{"formula": "ilmenite-type manganese metagermanate", "xc": "PBE", "average electron effective mass [m_e]": 0.31}
{"formula": "B2PN", "case": "sheet", "xc": "PBE", "remark": "doubtful: the differences between the cells may be largely numerical noise or rounding", "average electron effective mass [m_e]": 0.56}
{"formula": "lead indium niobate", "sg": "Amm2, orthorhombic", "case": "-2% biaxial strain in the (100) plane", "xc": "PBE", "average electron effective mass [m_e]": 0.87}
{"formula": "K2CaH2Cl2", "sg": "P4/mmm, tetragonal", "xc": "LDA", "average electron effective mass [m_e]": 0.80}
{"formula": "GaNbC2", "sg": "P63mc, hexagonal", "case": "+3% biaxial strain in the (11-20) plane", "xc": "WC", "remark": "doubtful: the gap is so narrow that the bands may be inverted", "average electron effective mass [m_e]": 0.32}
{"formula": "marcasite-type osmium diantimonide", "case": "-2% uniaxial strain along [100]", "xc": "r2SCAN", "average electron effective mass [m_e]": 0.75}
{"formula": "HfSiO4", "sg": "P-6m2", "case": "-1.5% biaxial strain in the (0001) plane", "xc": "r2SCAN+rVV10", "average electron effective mass [m_e]": 0.67}
{"formula": "Cu6S2HCl", "sg": "C2, monoclinic", "xc": "PBE", "average electron effective mass [m_e]": 0.28}
{"formula": "PZT 50/50", "sg": "Pmm2, orthorhombic", "xc": "WC", "remark": "doubtful", "average electron effective mass [m_e]": 1.01}
{"formula": "BiBr3", "sg": "P6322", "xc": "r2SCAN+D3(BJ)", "remark": "doubtful: the result may have an error that comes from the set-up or the analysis", "average electron effective mass [m_e]": 0.39}
{"formula": "HfZrGe2O8", "sg": "Amm2", "case": "on the lattice of HfZrTi2O8", "xc": "LDA", "average electron effective mass [m_e]": 0.23}
{"formula": "YInGaN3", "sg": "Imm2, orthorhombic", "xc": "PBEsol", "average electron effective mass [m_e]": 0.10}
{"formula": "GaAlB2N4", "sg": "P-6m2, hexagonal", "xc": "rev-vdW-DF2", "average electron effective mass [m_e]": 0.77}
{"formula": "beta-Zn2V2O7", "sg": "C2/m", "case": "-3.6% uniaxial strain along [100]", "xc": "rSCAN", "average electron effective mass [m_e]": 1.50}
{"formula": "delafossite AgTaN2", "sg": "R-3m, rhombohedral", "case": "-0.5% biaxial strain in the (11-20) plane", "xc": "PBEsol", "remark": "doubtful", "average electron effective mass [m_e]": 0.33}
{"formula": "GeSi3O8", "sg": "P3", "case": "-1.5% biaxial strain in the (0001) plane", "xc": "r2SCAN", "average electron effective mass [m_e]": 0.60}
{"formula": "Ag6S2HCl", "sg": "C2, monoclinic", "xc": "PBE+D4", "average electron effective mass [m_e]": 0.32}
{"formula": "LaScAl2O6", "sg": "I-42m, tetragonal", "xc": "PBE", "average electron effective mass [m_e]": 1.41}
{"formula": "ScGaB2N4", "sg": "P-42m, tetragonal", "xc": "PBE", "average electron effective mass [m_e]": 1.09}
{"formula": "Zn2SSe", "sg": "P3m1, trigonal", "case": "+1.6% biaxial strain in the (0001) plane", "xc": "LAK", "average electron effective mass [m_e]": 0.19}
{"formula": "Ga3AlIn2N6", "sg": "P31m, trigonal", "xc": "LDA", "average electron effective mass [m_e]": 0.15}
{"formula": "barium hexafluorostannate", "sg": "R-3, rhombohedral", "xc": "PBE", "average electron effective mass [m_e]": 0.77}
{"formula": "HfTiO4", "sg": "I41md", "xc": "PBEsol", "average electron effective mass [m_e]": 1.23}
{"formula": "Al5InP6", "sg": "P31m", "xc": "RPBE", "remark": "doubtful", "average electron effective mass [m_e]": 0.35}